First-principles data

PBEsol predicts that GdCo2IrPt2 in Imma has an energy of mixing from GdIr3Pt2 and GdCo3Pt2 in the P6/mmm structure of -1.333 meV/atom, a Poisson's ratio (Hill average) of 0.316, a longitudinal speed of sound in a polycrystal of 4.379 km/s, a transverse speed of sound in a polycrystal of 2.273 km/s and an elastic Debye temperature of 301.9 K.